Simulation summary

K2LiGaF6 [Fm-3m] | PBEsol+D3(BJ) (remark: doubtful) | orientationally averaged effective hole mass (harmonic average): 2.760 m₀
SO2 [Aea2], external pressure of 2 GPa | rev-vdW-DF2 | orientationally averaged effective hole mass (harmonic average): 1.654 m₀